- bixbyite dysprosia: HSEsol (remark: 4f levels left out) calculated VBM–CBM gap 5.46 eV [measured: band gap 5.0 eV]